First-principles data

Compound & Space group & Case & Theory & Remark & Result \\
\hline
K6MnTe4 & P63mc & neutral Te vacancy (8-fold site), 44-atom cell & r2SCAN+rVV10 & - & net spin moment of the cell 20 μB; largest spin moment on one atom 4.520 μB \\
Cs2ScCoBr6(10-10) surface & P-3m1, no. 164 & d_slab = 13.1 Å & GGA-PBEsol & - & electron affinity 2.40 eV \\
HfTiNbSi6(110) surface & Imm2, no. 44 & d_slab = 9.1 Å & HSE & doubtful: it includes the strain energy of another functional's geometry & surface energy 1.63 J/m² \\
Mn3FeCo4 & Pmm2, no. 25 & - & GGA-PBEsol & - & mean distance from Co to its 12 nearest neighbours 2.421 Å \\
Mn3ZnF8 & C222, no. 21 & neutral vacancy on the F sublattice (VF) (site 2 of 3), 36-atom simulation cell & PBEsol+DMFT & not the ground state & largest lasting moment of a d shell in the paramagnet 4.926 μB; largest instantaneous moment of a d shell 4.934 μB \\
Sc4Pd2NiZn(11-20) surface & R-3m, no. 166 & d_slab = 6.9 Å & HSE & - & work function 3.53 eV \\
TiW5AlCu & Pmm2, no. 25 & - & BEEF-vdW & - & density of states within about 0.4 eV of the Fermi level 0.897 states/eV per atom \\
FrCdP & P4/nmm, no. 129 & - & r²SCAN & - & theoretical smallest direct gap 0.712 eV \\
Sr2ZnNAs & P21/m & (100) surface, 6.5 Å film & PET-OMAD-S (machine-learned potential) & - & surface energy 0.56 J/m² \\
RbCuC2 & P4/mmm & (110) surface, 12.6 Å film & PET-OMat-S (machine-learned potential) & - & surface energy 0.12 J/m² \\
CoSe & R-3m, no. 166 & nanosheet, 1L & HSE & - & theoretical band gap 0.00 eV \\
Ni3V2O8 & Cmce, no. 64 & N on the O site (N_O) (site 2 of 3), 1 out of 16 & GGA-PBEsol & - & substitution energy 3.57 eV \\
Mg2CdHg4Te7 & R3m & - & HSE & - & theoretical widest gap near the Fermi level 0.581 eV; theoretical gap between filled and empty levels 0.581 eV \\
Pd4BiAs3(010) surface & Imm2, no. 44 & d_slab = 12.0 Å & GGA-PBEsol & - & work function 4.98 eV \\
Ba4Rh2Ag & I-42d & Pt substituting for Ag, 1 in 4 & r2SCAN+D3(BJ)+SOC & doubtful: it includes the strain energy of another functional's geometry & substitution energy -1.12 eV \\
ordered BaScAuTe1.5Se1.5 & Pm, no. 6 & - & GGA-PBEsol & - & energy of mixing from BaScAuTe3 and BaScAuSe3 in the P21/m structure 48.04 meV/atom \\
InGaS2Se(010) surface & Cm, no. 8 & d_slab = 7.6 Å & LDA & doubtful: it includes the strain energy of another functional's geometry & surface energy 0.39 J/m² \\
Sr2Bi2NiTe2O12 & R-3, no. 148 & - & GGA-PBEsol & - & volume 12.7 Å³ per atom \\
Ca2MnI6 & P-31m, no. 162 & - & SOGGA & doubtful: it includes the strain energy of another functional's geometry & formation energy -1.37 eV per atom \\
Rb4NaAgLi2Te4 & I-42m, no. 121 & - & MGGAC & doubtful & hole mass (harmonic mean over directions) 0.977 m_e \\
ZrMnPt2 & I-4m2, no. 119 & - & GGA-PBEsol & - & lowest optical phonon at the zone centre (negative if imaginary) 114.9 cm⁻¹ \\
ordered MgZr0.5Ti0.5Ni2Bi2 & I-4, no. 82 & - & PET-OMat-S (machine-learned potential) & - & volume 19.9 Å³ per atom \\
WInO4 & P21/c & - & MS1 & - & density of states within about 0.4 eV of the Fermi level 0.396 states/eV per atom \\
Sr3BiS4(100) surface & I4/mmm, no. 139 & d_slab = 9.0 Å & r2SCAN+SOC & - & density of states within about 0.2 eV of the Fermi level 0.098 states/eV per atom \\
Nb2Sn3S10 & C2/m, no. 12 & - & r²SCAN & doubtful: it includes the strain energy of another functional's geometry & formation energy -0.74 eV per atom \\
Rb2SrSnTe4 & I-42m, no. 121 & - & SCAN+rVV10 & doubtful & hole mass (harmonic mean over directions) 1.263 m_e \\
WCl4 & C2/m & Te substituting for Cl (site 1 of 3), 1 in 24 & r2SCAN+rVV10 & - & net spin moment of the cell 1 μB; largest spin moment on one atom 0.265 μB \\
TaWMo2 & Immm, no. 71 & - & r2SCAN+SOC & - & volume 16.2 Å³ per atom \\
μ-phase Ta6Ni7(10-11) surface & - & d_slab = 12.3 Å & HISS & - & work function 4.29 eV \\
Rb2PoCl6 & I4/m, no. 87 & vanadium on the Po site, 1 out of 4 & r²SCAN & - & lattice constant a 7.205 Å; lattice constant c 10.54 Å; mean distance from the doped site to its 6 nearest neighbours 2.321 Å; change in volume per atom -3.241 % \\
Ba2As(100) surface & I4/mmm, no. 139 & d_slab = 7.4 Å & GGA-PBEsol & - & surface energy 0.46 J/m² \\
CeCr2CSi2 & P4/mmm, no. 123 & - & HSE & - & density of states within about 0.4 eV of the Fermi level 0.525 states/eV per atom \\